## magnesium ultraphosphate (Cmce)
r²SCAN results
formation energy per atom: -2.4 eV/atom